First-principles data

a Bi2OS2 (001)/RbBr (100) junction was studied in r2SCAN+rVV10 with HSE06 band edges, where its valence band step from RbBr to Bi2OS2 equals 1.42 eV and its conduction band step from RbBr to Bi2OS2 equals -3.00 eV.

Within r2SCAN+rVV10 with HSE06 band edges, a ScAlN2 (010) [wurtzite (10-10)]/HgF2 (111) junction is found to have a valence band step from HgF2 to ScAlN2 of 1.86 eV and a conduction band step from HgF2 to ScAlN2 of 3.58 eV.

Within r2SCAN+rVV10 with HSE06 band edges, a MgMoN2 (10-12)/rhombohedral BaTiO3 (11-20) junction is found to have a valence band step from BaTiO3 to MgMoN2 of 3.35 eV and a conduction band step from BaTiO3 to MgMoN2 of 0.964 eV.

a LiH (100)/LiF (100) junction was studied in r2SCAN+rVV10 with HSE06 band edges, where its valence band step from LiF to LiH equals 4.89 eV and its conduction band step from LiF to LiH equals -3.00 eV.

an As2Te3 (100)/BaNb2O6 (010) junction was studied in r2SCAN+rVV10 with HSE06 band edges, where its valence band step from BaNb2O6 to As2Te3 equals 3.00 eV and its conduction band step from BaNb2O6 to As2Te3 equals -0.676 eV.

a rhombohedral Ga2O3 (0001)/Sb2Te3 (0001) junction was studied in r2SCAN+rVV10 with HSE06 band edges, where its valence band step from Sb2Te3 to Ga2O3 equals -2.21 eV and its conduction band step from Sb2Te3 to Ga2O3 equals 2.21 eV.

a rhombohedral BaTiO3 (11-20)/InSb (110) junction was studied in r2SCAN+rVV10 with HSE06 band edges, where its valence band step from InSb to BaTiO3 equals -3.14 eV and its conduction band step from InSb to BaTiO3 equals 0.442 eV.

Within r2SCAN+rVV10 with HSE06 band edges, a ZnTiO3 (0001)/Si (111) junction is found to have a valence band step from Si to ZnTiO3 of -3.56 eV and a conduction band step from Si to ZnTiO3 of 0.0812 eV.

Within r2SCAN+rVV10 with HSE06 band edges, a CaZn2P2 (0001)/AlP (111)B junction, fit 2 is found to have a valence band step from AlP to CaZn2P2 of 1.71 eV and a conduction band step from AlP to CaZn2P2 of 0.940 eV.

Within r2SCAN+rVV10 with HSE06 band edges, a cubic ZnS (110)/Te (10-10) junction is found to have a valence band step from Te to ZnS of -1.62 eV and a conduction band step from Te to ZnS of 1.37 eV.

a Cu2CdSiTe4 (001)/Bi2OS2 (001) junction was studied in r2SCAN+rVV10 with HSE06 band edges, where its valence band step from Bi2OS2 to Cu2CdSiTe4 equals 1.10 eV and its conduction band step from Bi2OS2 to Cu2CdSiTe4 equals 1.30 eV.

Within r2SCAN+rVV10 with HSE06 band edges, an YScO3 (001)/InSb (110) junction is found to have a valence band step from InSb to YScO3 of -2.92 eV and a conduction band step from InSb to YScO3 of 3.30 eV.